Computed values

Q: What does r2SCAN+rVV10 give for rhombohedral Ag3ClSe3Te (R3m, no. 160)?
A: The magnetic moment is 0.0 μ_B/atom.